Calculated properties

optB88-vdW//rev-vdW-DF2 gives *BH₂Cl → *BH₂ + *Cl over Rh(100) (remark: not checked against measurements) an energy change of the surface reaction, each species adsorbed on its own of -0.99 eV.

RPBE//rev-vdW-DF2 gives *CHCCCHO → *CHCCCH + *O over Ir(100) (remark: not checked against measurements) an energy change of the surface reaction, each species adsorbed on its own of -0.43 eV.

r2SCAN+rVV10//rev-vdW-DF2 gives the reaction MoO2(acac)2* + O* → MoO2(acac)* + CH3C(O)2CHC(CH3)O* on Mo(321) (acac: acetylacetonate) (remark: this method puts whole depositions too far uphill) an energy change of the surface reaction, each species adsorbed on its own of -0.78 eV.

r2SCAN+rVV10//rev-vdW-DF2 gives reaction of adsorbed Ni(tmeda)Cl₂ with adsorbed Al(C₂H₅)₂ to give adsorbed Ni(tmeda)Cl and adsorbed Al(C₂H₅)₂Cl on Al-terminated Ni₂Al₃(10-11) (tmeda: tetramethylethylenediamine) (remark: this method puts whole depositions too far uphill) an energy change of the surface reaction, each species adsorbed on its own of -0.32 eV.

rev-vdW-DF2 predicts that the reaction SiH₃CH₃* → CH₃* + SiH₃* on Si-terminated C54-TiSi₂(111) precovered with 8.8 Si per nm² (slab cell with a surface area of 1.36 nm²) (remark: not checked against measurements) has an energy change of the surface reaction, each species adsorbed on its own of -0.60 eV.

r2SCAN+rVV10//rev-vdW-DF2 predicts that the bond-breaking step HCOOH* → HCOO* + H* on oxygen-precovered ruthenium (0001), 5.9 O nm⁻² (slab cell with a surface area of 1.02 nm²) (remark: not checked against measurements) has an energy change of the surface reaction, each species adsorbed on its own of -0.49 eV.

RPBE//r2SCAN+rVV10 gives the reaction O-H* + (O)2Ta(NMe2)3* → (O)3Ta(NMe2)2* + HNMe2 (later ligand exchange; following O-H* + Ta(NMe2)5 → O-Ta(NMe2)4* + HNMe2 and then O-H* + O-Ta(NMe2)4* → (O)2Ta(NMe2)3* + HNMe2; the grafted Ta is bonded to two O of the surface) on OH-terminated amorphous SiO₂ (4.1 OH nm⁻²) (A_cell = 1.45 nm²) (remark: not checked against measurements; one patch of a glass that a learned potential made) an energy of reaction including desorption of the gaseous product of -0.66 eV, an energy of reaction to the adsorbed products, without desorption of -0.25 eV and a volatile by-product desorption energy of -0.41 eV.

rev-vdW-DF2 gives dissociation of adsorbed CuI into Cu and I on the Al-terminated (001) surface of θ-CuAl₂ at a CH₃CH(CH₂)CH₃ precoverage of 3.4 nm⁻² (slab cell with a surface area of 1.46 nm²) (remark: this method puts whole depositions too far uphill; the surface itself rearranges) an energy change of the surface reaction, each species adsorbed on its own of -0.37 eV.

rev-vdW-DF2 gives Hf(NH₃)F₃* → HfF₃* + NH₃* on Hf/N-terminated HfN(100) (remark: this method puts whole depositions too far uphill) an energy change of the surface reaction, each species adsorbed on its own of -0.14 eV.

r2SCAN+rVV10//rev-vdW-DF2 gives the SiH₂I₂* → SiH₂I* + I* step on Co/Si-terminated CoSi(100) carrying 2.6 preadsorbed acetylacetonate (acac) ligands per nm² (1.56 nm² cell, acac: acetylacetonate) (remark: not checked against measurements; it may split as it lands; the layer rearranges into a higher form than its reference, and a lower one may exist; the slab's lower magnetic state isn't used) an energy change of the surface reaction, each species adsorbed on its own of 0.00 eV.

optB88-vdW//rev-vdW-DF2 predicts that the reaction MeCpH* → (MeCp)* + H* on Al-terminated D023-ZrAl3(110) (MeCpH: 1-methylcyclopentadiene) (remark: not checked against measurements) has an energy change of the surface reaction, each species adsorbed on its own of -0.29 eV.

RPBE//r2SCAN+rVV10 gives the ligand transfer O* + CCl4 → O-CCl3* + Cl*, which hands Cl to a top Ga atom (originally bonded to 3 O) on bare β-Ga2O3(010) (1.37 nm² cell) (remark: not checked against measurements; includes a rearrangement of the surface; the surface is metastable, as it has a lower form) a reaction energy relative to the separated reactants of -2.12 eV.

r2SCAN+rVV10//rev-vdW-DF2 gives dissociation of adsorbed Al(N(CH₃)₂)2(Cp) into Al(N(CH₃)₂)2 and Cp, both adsorbed, on Al-terminated NiAl(100) (remark: this method puts whole depositions too far uphill; an adsorbate's ring lies on the surface, and has nearly left its metal) an energy change of the surface reaction, each species adsorbed on its own of -0.40 eV.

rev-vdW-DF2 predicts that the reaction Co(tmeda)Cl2* → CoCl2* + tmeda* on Si-terminated CoSi2(111) (tmeda: tetramethylethylenediamine) (remark: this method puts whole depositions too far uphill) has an energy change of the surface reaction, each species adsorbed on its own of -0.75 eV.

r2SCAN+rVV10//rev-vdW-DF2 predicts that the NH₃* + I* → NH₂* + HI* step on the (001) facet of the η2 phase of CuAl with Al/Cu termination, Miller indices referred to axes b < c < a (remark: not checked against measurements) has an energy change of the surface reaction, each species adsorbed on its own of 1.57 eV.